DFT results

| Formula | Space group | Case | Theory | Remark | Result |
|---|---|---|---|---|---|
| SnSi11 | R3 | fixed GeSi11 cell | PET-OMat-S (machine-learned potential) | - | C44 46.20 GPa |
| CsH2PO4 | P21/m | - | PBEsol | - | minimum distance from P to its nearest neighbors 1.517 Å; largest P–ligand distance in the first coordination shell 1.575 Å |
| GeSiO4 | Imm2 | - | HSE06@PBE | - | calculated E_gap 6.08 eV |
| LaPt | Cmcm | - | SCAN | - | density of electronic states g(E) within roughly 0.2 eV on either side of the Fermi level 0.721 states/eV per atom; mean carrier speed at the Fermi energy 5.639 10⁵ m/s |
| Nb4Ga3Al | Pmmm | - | rSCAN | - | density of electronic states g(E) within roughly 0.2 eV on either side of the Fermi level 0.449 states/eV per atom |
| ScFe3O6 | R3 | - | vdW-DF-cx | doubtful | electron effective mass 3.22 m_e |
| SnSi2Ge3 | Cc | - | HSE06@PBE | - | calculated E_gap 0.94 eV |
| Sn3HfZr2O9 | Cmmm | - | LDA | - | electron effective mass 0.26 m_e |